Simulation summary

HCOO_ads on copper (111) by rev-vdW-DF2 → shortest bond from adsorbate O to surface Cu 2.00 Å, O-C bond length within the adsorbate 1.26 Å, C-H bond length within the adsorbate 1.11 Å
O adatom on clean Cu2O(111), coverage of 0.81 × 10¹⁴ cm⁻² by r2SCAN+rVV10 (remark: the gap nearly closes, so it's sensitive to the cell and method; the surface is metastable, as it has a lower form; a bond of the surface opens) → shortest bond from adsorbate O to surface Cu 1.79 Å